Within GFN1-xTB (tight binding), silicon carbide in Imm2, orthorhombic (biaxial ε_∥ = -1.5%, (001) plane) is found to have an energy relative to the unstrained cell of 7.479 meV/atom and a mean in-plane stress, positive in tension of -6.619 GPa.
F2 Mn2 O1 Sr2 Te2 in I4/mmm, tetragonal (ε = -1.5% along [110], all other strain components zero) was studied in r2SCAN meta-GGA (remark: without LO-TO splitting), where its highest zone-center phonon frequency equals 373 cm⁻¹.
La6Cu2SiGeSe14 in P3 (-3.6% uniaxial strain along [1-100]) was studied in PET-MAD-S 1.6 (machine-learned potential), where its energy relative to the unstrained cell equals 6.713 meV/atom and its uniaxial stress, positive in tension equals -2.279 GPa.
Within DFT-LDA, Se2 Te1 in C2, monoclinic (remark: doubtful: it relaxed to a cell whose proportions differ from the given one's by over 8%) is found to have a volume of 25 Å³ per atom.
Cd1 In2 Mg1 Pt2 in P-4m2, tetragonal (biaxial ε_∥ = -1%, (001) plane) was studied in HSEsol (remark: doubtful), where its energy relative to the unstrained cell equals 0.941 meV/atom.
Within r2SCAN meta-GGA, Al2 Cu1 Pt3 in P3m1, trigonal ((0001) biaxial strain, ε_∥ = +3.6%, ε_⊥ = 0) (remark: without LO-TO splitting) is found to have a highest zone-center phonon frequency of 359 cm⁻¹.
Ag5 Cu1 in Pmmm, orthorhombic was studied in r2SCAN+D4+SOC, where its formation energy equals 0.1 eV per atom.
Within r2SCAN meta-GGA, P2 Sc1 Zr1 in I41/amd, tetragonal is found to have a formation energy of -1.6 eV per atom.
Cd4 Pb2 S1 Se5 in P3m1, trigonal was studied in r2SCAN meta-GGA, where its computed band gap equals 1.1 eV.
Within MS-PBEl, Ag4 Al5 Cu1 in P-6m2, hexagonal is found to have a density of states within about 0.2 eV of the Fermi level of 0.239 states/eV per atom.
Within r2SCAN meta-GGA, Bi4 Cs1 K1 Mg4 Rb2 in I4mm, tetragonal (same cell size and shape as CsKRb2Mg4Sb4) is found to have a lowest optical phonon at the zone centre (negative if imaginary) of 51.75 cm⁻¹.
Within r2SCAN meta-GGA, Bi4 K3 Mg4 Rb1 in I4mm, tetragonal is found to have a volume of 34 Å³ per atom.
Cd1 Hg1 Se3 Zn1 in Cm, monoclinic was studied in r2SCAN meta-GGA, where its volume equals 27 Å³ per atom.
Within DFT (PBEsol), Au1 Cu3 Hg4 in P4/mmm, tetragonal (remark: without LO-TO splitting) is found to have a highest zone-center phonon frequency of 153 cm⁻¹.
Co3 Ni2 Pd1 in P-6m2, hexagonal (biaxial ε_∥ = -1.5%, (11-20) plane) was studied in r2SCAN meta-GGA, where its volume equals 11 Å³ per atom.
Within WC, Br6 Ti1 Tl2 in C2/m, monoclinic is found to have a computed band gap of 1.4 eV.
MoWC2 in P63/mmc was studied in SCAN (remark: doubtful: it includes the strain energy of another functional's geometry), where its formation energy equals 0.0 eV per atom.
ZrTiPd in P4/nmm (+1.6% biaxial strain in the (001) plane, other dimensions held) was studied in EAM (force field) (remark: doubtful: it relaxed to a cell whose proportions differ from the given one's by over 8%), where its energy relative to the unstrained cell equals 7.891 meV/atom and its mean in-plane stress, positive in tension equals 4.017 GPa.
lithium indium oxide in I-42d, tetragonal was studied in HSE06 hybrid DFT, where its computed smallest direct gap equals 3.105 eV.
Within DFT (PBEsol), Cu1 Ru1 Ti2 in Fm-3m, cubic is found to have a bulk modulus of 187 GPa.
Within PET-OMAD-S (machine-learned potential), Ge5 S1 Se2 Te2 in R3m, rhombohedral is found to have a volume of 23 Å³ per atom.
Bi2 Ca1 O6 Sn1 in R3, rhombohedral (pressurized to 6 GPa) was studied in r2SCAN meta-GGA (remark: without LO-TO splitting), where its highest zone-center phonon frequency equals 656 cm⁻¹.
Hf1 Pd3 in Pm-3m, cubic was studied in MS-PBEl, where its density of states within about 0.4 eV of the Fermi level equals 0.302 states/eV per atom.
Within HSE06 hybrid DFT, Be2CdZn3Te6 in P3m1 (+3% shear strain between [1-100] and [11-20]) is found to have a computed smallest direct gap of 2.104 eV, an energy relative to the unstrained cell of 2.089 meV/atom and a shear stress of 0.801 GPa.